{"compound": "Br₃Cl₃Hg₄I₂", "space_group": "Fmm2", "method": "r2SCAN+D4", "remark": "doubtful: it includes the strain energy of another functional's geometry", "mixing enthalpy with respect to Pmm2 Hg₂Br₃I and Pmm2 Hg₂Cl₃I [meV per atom]": 3.734}